* dissociation of adsorbed CH3CH(CH3)OH into adsorbed CH3CH(CH3)O and H on F-precovered Ir(111) (11.6 F atoms per nm²), slab cell with a surface area of 1.03 nm²: harmonic transition-state theory on RPBE//rev-vdW-DF2 (remark: any barrier to entering the layer is left out; may be too fast, as any rise to the separated fragments isn't counted) log10 of the reactive sticking probability at 300 °C, assuming no blocking by the layer -9.7
* the reaction AlI3* → AlI2* + I* on Al/Co-terminated CoAl(110): harmonic transition-state theory on optB88-vdW//rev-vdW-DF2 (remark: the same calculation in rev-vdW-DF2 missed its lab check on barriers; it probably has a faster way to split) log10 of the probability of reaction per surface impingement from the gas at 300 °C 0.0
* AlH3* → AlH2* + H* on Al/Ir-terminated IrAl(110): harmonic transition-state theory on rev-vdW-DF2 (remark: this method missed its lab check on barriers) log10 of the probability of reaction per surface impingement from the gas at 300 °C 0.0
* NH3* dissociation to NH2* + H* on CO/Mo(110) with 12.5 CO species/nm², slab cell with a surface area of 1.12 nm²: harmonic transition-state theory on RPBE//rev-vdW-DF2 (remark: any barrier to entering the layer is left out) log10 of the reactive sticking probability at 300 °C, assuming no blocking by the layer -16.7
* the reaction Cu(dmap)2* → Cu(dmap)* + dmap* on Al-terminated θ-CuAl2(001) precovered with 15.9 Al per nm², 1.83 nm² cell, dmap: 1-dimethylamino-2-propoxide: harmonic transition-state theory on r²SCAN+rVV10//rev-vdW-DF2 (remark: the same calculation in rev-vdW-DF2 missed its lab check on clean surfaces' barriers; the surface itself rearranges; may be too fast, as any rise to the separated fragments isn't counted) log10 of the probability of reaction per surface impingement from the gas at 300 °C 0.0
* the reaction H2O2* → 2 OH* on Rh(111) precovered with 6.0 CH3C per nm², 1.01 nm² cell: harmonic transition-state theory on r²SCAN+rVV10//rev-vdW-DF2 (remark: the same calculation in rev-vdW-DF2 missed its lab check on clean surfaces' barriers; any barrier to entering the layer is left out; the slab's lower magnetic state isn't used) log10 of the reactive sticking probability at 300 °C, assuming no blocking by the layer 0.0
* RuO4* dissociation to RuO3* + O* on NH/Ru(0001) with 7.9 NH species/nm², slab cell with a surface area of 1.02 nm²: harmonic transition-state theory on optB88-vdW//rev-vdW-DF2 (remark: the same calculation in rev-vdW-DF2 missed its lab check on clean surfaces' barriers; the layer rearranges into a higher form than its reference, and a lower one may exist; may be too fast, as any rise to the separated fragments isn't counted) log10 of the reactive sticking probability at 300 °C, assuming no blocking by the layer 0.0
* bond scission in Si3H8* yielding SiH3SiH2SiH2* + H* on Si-terminated TiSi(210) (axes chosen so that b < c < a): harmonic transition-state theory on RPBE//rev-vdW-DF2 (remark: it probably has a faster way to split) log10 of the probability of reaction per surface impingement from the gas at 300 °C -1.0
* AlH(CH3)2* → AlH(CH3)* + CH3* on Ru-precovered, Al-terminated RuAl(100) (22.3 Ru/nm²), slab cell with a surface area of 1.07 nm²: harmonic transition-state theory on r²SCAN+rVV10//rev-vdW-DF2 (remark: the same calculation in rev-vdW-DF2 missed its lab check on clean surfaces' barriers; the barrier may be far too high, as the path may not begin at the reactant's lowest pose; the program warned about an electronic state; the layer is metastable; may be too fast, as any rise to the separated fragments isn't counted; further bonds break past the saddle) log10 of the probability of reaction per surface impingement from the gas at 300 °C 0.0
* reaction Ni(acac)2* → Ni(CH3C(O)CC(CH3)O)(acac)* + H* on Al/Ni-terminated NiAl(110) precovered with 7.3 CH3 per nm², 1.64 nm² cell, acac: acetylacetonate: harmonic transition-state theory on RPBE//rev-vdW-DF2 (remark: may be too fast, as any rise to the separated fragments isn't counted) log10 of the reactive sticking probability at 300 °C, assuming no blocking by the layer -46.4
* Cl abstraction from adsorbed SiCl3OC(CH3)(CHC(CH3)(O)), giving SiCl2OC(CH3)(CHC(CH3)(O))* + Cl*, on Ni/Si-terminated NiSi(111): harmonic transition-state theory on RPBE//rev-vdW-DF2 (remark: the saddle is mainly another motion than the bond's breaking) log10 of the probability of reaction per surface impingement from the gas at 300 °C -13.9
* N2H4* → NH2NH* + H* on Hf/N-terminated HfN(100): harmonic transition-state theory on r²SCAN+rVV10//rev-vdW-DF2 (remark: the same calculation in rev-vdW-DF2 missed its lab check on barriers; the barrier may be too low, as DFT didn't follow the whole path) log10 of the probability of reaction per surface impingement from the gas at 300 °C 0.0
* the reaction cyclo[CH(SiI3)CHCHCHCH]* → cyclo[CH(SiI2)CHCHCHCH]* + I* on Si-terminated TaSi2(10-12): harmonic transition-state theory on RPBE//rev-vdW-DF2 log10 of the probability of reaction per surface impingement from the gas at 300 °C -19.9
* surface reaction TiF4(ad) → TiF3(ad) + F(ad) on the Si termination of C54-TiSi2(111) in the presence of 17.6 preadsorbed Ti atoms per nm², slab cell with a surface area of 1.36 nm²: harmonic transition-state theory on rev-vdW-DF2 (remark: this method missed its lab check on clean surfaces' barriers; the saddle has no imaginary mode on a rigid slab; may be too fast, as any rise to the separated fragments isn't counted) log10 of the probability of reaction per surface impingement from the gas at 300 °C 0.0
* decomposition of ScCl3* to ScCl2* + Cl* on the Al/Sc termination of Al3Sc(111) in the presence of preadsorbed aluminum (16.4 atoms/nm²), slab cell with a surface area of 1.16 nm²: harmonic transition-state theory on RPBE//rev-vdW-DF2 (remark: the barrier may be too high, as the path starts above the reactants' lowest state; the surface itself rearranges; the layer rearranges into a lower form than its reference; may be too fast, as any rise to the separated fragments isn't counted) log10 of the probability of reaction per surface impingement from the gas at 300 °C 0.0
* fragmentation of adsorbed HCN into adsorbed CH and one nitrogen adatom on the Si-terminated (112) face of tetragonal MoSi2 with silicon predeposited at an areal density of 16.9 atoms/nm², slab cell with a surface area of 1.24 nm²: harmonic transition-state theory on RPBE//rev-vdW-DF2 (remark: the layer has a lower arrangement that the search missed; the barrier may be too high, as the path starts above the reactants' lowest state; the surface itself rearranges; counts from the reactant's rearranged layer; the top may be too high, as its layer is in a higher form than the reactant's) log10 of the probability of reaction per surface impingement from the gas at 300 °C -4.8